| Formula | Space group | Theory | Result |
|---|---|---|---|
| CaCl2·4H2O | P21/c | r2SCAN+rVV10 | electron effective mass 0.48 m_e |
| BaLaSi4N7 | P63mc | r2SCAN meta-GGA | calculated band gap 3.0 eV |
| K3In3RhO8 | R-3m | r2SCAN meta-GGA | electron density of states mass 1.4 m_e; effective density of conduction states at 300 K 4.2e+19 per cm³; distance to the next conduction band of its spin 2.32 eV; distance to the conduction bottom of the other spin 1.98 eV; hole mass 5.6 m_e; hole density of states mass 5.0 m_e |
| MnFeRh14 | P4/mmm | r2SCAN meta-GGA | states at the Fermi level per eV per atom of its element (Mn 3d) 0.52; states at the Fermi level per eV per atom of its element (Fe 3d) 0.61; states at the Fermi level per eV per atom of its element (Rh 4d) 1.14 |
| K3PaTe4 | Cmmm | r2SCAN+rVV10 | formation energy -1.2 eV/atom |
| TiCrB4 | P6/mmm | r2SCAN meta-GGA | absorption of a small sphere in water (400 to 700 nm) 14 μm²/μm³; absorption of a small sphere in water (700 to 1350 nm) 5.3 μm²/μm³ |
| TaV2B6 | P6/mmm | r2SCAN meta-GGA | resistivity times mean free path along worst axis 8.97 ×10⁻¹⁶ Ω m² |
| Li5NiCl8 | Cmmm | r2SCAN+U | magnetic moment 0.1 μB/atom |